Calculated properties

* TiAlN2 (space group I41/amd), Cd migration by the interstitial mechanism, an ordered alloy: r2SCAN Bader charge on Cd at the saddle point 1.09 e, m_Cd at the TS 0 μB, defect relaxation volume in the saddle-point configuration 32.1 Å^3, closest Cd-N contact in the saddle-point configuration 2.18 Å